With r2SCAN+D3(BJ), we obtain for monoclinic ordered VSnS₂.₅Se₁.₅ (Cm) an average interlayer spacing of 5.874 Å.
With HSE06+D3, we obtain for monoclinic hafnium tin sulfide (HfSnS₄) (P2₁/m) an average interlayer spacing of 6.074 Å.